Computed values

Formula  Symmetry  Case  Theory  Remark  Result
InGa<sub>7</sub>Se<sub>7</sub>S  P3m1  uniaxial [11-20] strain of +1%  PBE+D3(BJ)  -  mean electron mass 0.11 electron masses
Cd<sub>3</sub>Se<sub>2</sub>Te  P3m1  ordered P3m1 structure with 17% unlike-atom pairs  WC  doubtful: it includes the strain energy of another functional's geometry  energy relative to the P3m1 order with 33% unlike pairs -1.106 meV/atom